Computed values

formula & system & method & remark & electronic energy of the intermediate relative to the separated reactants (with the bond whole and no new group other than water on the metal) [kJ/mol] \\
\hline
reaction of H$_{3}$O⁺(aq) with the GaAs model cluster GaCl$_{2}$(H$_{2}$O)-AsH$_{2}$ that hydrolyzes the Ga–As bond & hydrolysis reaction, 3 additional explicit waters, etchant concentration 1 mol/L & ωB97M-V/SMD//B3LYP-D4 & this method missed its lab check; includes the metal's uptake of water; the metal may hold too few waters & -40.9 \\